Computed values

Within transition-state theory on optB88-vdW//r2SCAN+rVV10 (no better than guessing on published processes), the initial uptake of HfCl4 after the inhibitor 1,3-dimethylimidazol-2-ylidene (100 Pa; a layer with a one-molecule gap in each cell wherever it stays, which leaves SiO2 with none) on clean Cu(111) surface versus an a-SiO2 surface with 4.1 OH groups per nm² (precursor gas at 10 Pa) (remark: r2SCAN+rVV10 missed its lab check on sticking probabilities; first steps on ideal surfaces, not a film's selectivity; one patch of a glass that a learned potential made; the limits are for a further step that takes 1 s or no time; the slab has a lower form; this approach missed its lab check on selectivity; uptake on Cu(111) is rough; uptake on SiO2 may be too high) is found to have a lower estimate of log10 of the relative uptake rate, Cu(111) vs. SiO2, at T = 250 °C of -8.8, a lower estimate of log10 of the relative uptake rate, Cu(111) vs. SiO2, at T = 350 °C of -9.9, an orders of magnitude by which uptake on Cu(111) is faster than on SiO2 at 250 °C, upper limit of -0.6 and an orders of magnitude by which uptake on Cu(111) is faster than on SiO2 at 350 °C, upper limit of -1.0.